DFT results

NaYbSe₂ in P6₃/mmc was studied in DFT-HSE06, where its CBM effective mass equals 0.50 m0.
Within DFT-PBEsol, zircon-type TiSiO₄ (remark: doubtful) is found to have a CBM effective mass of 3.41 m0.
LaYAu₂O₄ in P-3m1 (SL with (m, n) = (1, 1)) was studied in mBJ, where its CBM effective mass equals 0.74 m0.
SnPbSb₂O₄ICl in Amm2 (SL with (m, n) = (1, 1)) was studied in DFT-PBEsol (remark: doubtful: it relaxed to a cell whose proportions differ from the given one's by over 8%), where its CBM effective mass equals 0.41 m0.
Within DFT-PBEsol, α-cristobalite GeO2 in P41212 is found to have a CBM effective mass of 0.45 m0.
SrCaMgH6 in P3m1 (1 + 1 superlattice) was studied in DFT (LDA) (remark: doubtful), where its CBM effective mass equals 0.44 m0.
SrCaMo₂O₈ in I-4 (SL with (m, n) = (1, 1)) was studied in MS-PBEl, where its CBM effective mass equals 2.79 m0.
Within SG4, SnMgSeTe in P6₃mc (remark: doubtful) is found to have a CBM effective mass of 0.31 m0.
Within rSCAN, ordered Mg₀.₅Cd₀.₅Se in I-42d is found to have a CBM effective mass of 0.17 m0.
Ba2CaMgPb2 in P21/c (2 + 2 superlattice) was studied in DFT-r2SCAN (remark: doubtful: the gap is so narrow that the bands may be inverted), where its CBM effective mass equals 0.21 m0.
Hg₂Mg₄S₂Te₃Se in Cm was studied in DFT-r2SCAN, where its CBM effective mass equals 0.11 m0.
LiCa₂CuO₄ in P4/mmm was studied in BEEF-vdW, where its CBM effective mass equals 1.23 m0.
Within r2SCAN+D3(BJ), In₂SeSH₂ in Pm (SL with (m, n) = (2, 2)) is found to have a CBM effective mass of 0.30 m0.
Cs₂HfF₄Br₂ in C2/m was studied in DFT-PBEsol, where its CBM effective mass equals 2.18 m0.
KNaYb₂Se₄ in P-3m1 (SL with (m, n) = (2, 2)) was studied in r2SCAN-L, where its CBM effective mass equals 0.56 m0.
Cd4MgHgSe4Te2 in Pmm2 (1 + 1 superlattice) was studied in DFT-PBEsol (remark: doubtful: the gap is so narrow that the bands may be inverted), where its CBM effective mass equals 0.04 m0.
Ga₄PN₂Sb in I-4 was studied in MVS, where its CBM effective mass equals 0.15 m0.
Within TASK, ordered Sc₀.₅In₀.₅N in P-4m2 (SL with (m, n) = (1, 1)) is found to have a CBM effective mass of 0.30 m0.
Within DFT-HSE06, Li₃AgH₄S₄ in P2 is found to have a CBM effective mass of 0.44 m0.
SrCaAg2AsP in P3m1 (1 + 1 superlattice) was studied in TASK (remark: doubtful), where its CBM effective mass equals 0.38 m0.
delafossite AgInO2 in R-3m was studied in r2SCAN+D4, where its CBM effective mass equals 0.32 m0.
Ga₄Se₄TeS in Pmm2 (SL with (m, n) = (2, 2)) was studied in DFT-r2SCAN, where its CBM effective mass equals 0.48 m0.
CsSrSb in P4/nmm was studied in DFT (LDA), where its CBM effective mass equals 0.19 m0.
LiScS₂ in P3m1 was studied in AM05, where its CBM effective mass equals 0.68 m0.
Within DFT-r2SCAN, powellite (CaMoO₄) is found to have a CBM effective mass of 2.73 m0.
Within DFT-r2SCAN, Tl₂Ag₂SeS in P2₁/m (SL with (m, n) = (2, 2)) (remark: doubtful) is found to have a CBM effective mass of 0.19 m0.
Within DFT-PBEsol, CuAgP₂N₄ in P222₁ (SL with (m, n) = (2, 2)) is found to have a CBM effective mass of 0.43 m0.
TiSnS4 in I-4 (1 + 1 superlattice) was studied in DFT-r2SCAN, where its CBM effective mass equals 0.68 m0.
Within DFT-PBEsol, Al₂Te₃ in I4₁md is found to have a CBM effective mass of 0.36 m0.
Within DFT-PBEsol, BaSrSe4Te2 in P21 (2 + 2 superlattice) is found to have a CBM effective mass of 0.27 m0.
RbAlAsH in R3m was studied in DFT-PBEsol, where its CBM effective mass equals 0.18 m0.
ZrTiGe₂O₈ in I-4m2 (SL with (m, n) = (1, 1)) was studied in DFT-r2SCAN (remark: doubtful), where its CBM effective mass equals 3.94 m0.